Simulation summary

Within r2SCAN+D4, orthorhombic BrLuTe in Pmmn, #59 is found to have an E$_{form}$ of -1.77 eV/atom.
orthorhombic HLi$_{2}$N in Cmcm, #63 was studied in r2SCAN+rVV10, where its E$_{form}$ equals -0.60 eV/atom. Measurements on HLi2N (cubic) find a formation enthalpy of -221 kJ/mol (298 K).
Within DFT-PBE, Heusler GeNi$_{2}$Zn is found to have an E$_{form}$ of -0.23 eV/atom.
Within DFT-r2SCAN, ScFeP in Pnma is found to have an E$_{form}$ of -1.07 eV/atom.
tetragonal BrNa$_{3}$O$_{4}$W in P4/nmm, #129 was studied in DFT-r2SCAN, where its E$_{form}$ equals -2.20 eV/atom.
TiP-type AsZr in P6$_{3}$/mmc, #194 was studied in DFT-r2SCAN, where its E$_{form}$ equals -1.33 eV/atom.
Th3CN2 in P-3m1 was studied in DFT-r2SCAN, where its E$_{form}$ equals -1.31 eV/atom.
Within r2SCAN+rVV10, tetragonal HgK$_{2}$O$_{2}$ in I4/mmm, #139 is found to have an E$_{form}$ of -1.23 eV/atom.